{"compound": "In3Sn", "space_group": "C2/m", "method": "r2SCAN", "spectral width of the hyperbolic regime [eV]": 0.00, "⟨ε_2^inter⟩ (800–2500 nm)": 62}
{"compound": "Ti3Nb2Rh", "space_group": "#65", "method": "r2SCAN", "spectral width of the hyperbolic regime [eV]": 0.00, "⟨ε_2^inter⟩ (800–2500 nm)": 56}
{"compound": "Sc3TiRh4", "space_group": "#123", "method": "r2SCAN", "spectral width of the hyperbolic regime [eV]": 0.00, "⟨ε_2^inter⟩ (800–2500 nm)": 38}
{"compound": "Mg8RhAu2", "space_group": "#12", "method": "r2SCAN", "spectral width of the hyperbolic regime [eV]": 0.00, "⟨ε_2^inter⟩ (800–2500 nm)": 41}